Calculations on Bi2Ru2Ba (I4/mmm) with MACE-MPA-0 (machine-learned potential) yield a lowest optical phonon at the zone centre (negative if imaginary) of 57.67 cm⁻¹.